DFT results

At the r2SCAN level, Ta₂NbO₈ (Cmm2) (remark: the magnetic order is undecided) shows a net magnetic moment μ of 0.09 μB/atom. According to r2SCAN, Ca₅VP₄ (P1) has a mass density of 2.55 g/cm3, an energy above the convex hull of competing phases of 153 meV atom⁻¹ and an E_coh per atom of 3.98 eV/atom.